Calculated properties

Formula; Method; Energy from the start [eV]
(1C + 2Si + 2H)/Si(001) in geometry 622205; PBEsol; -0.39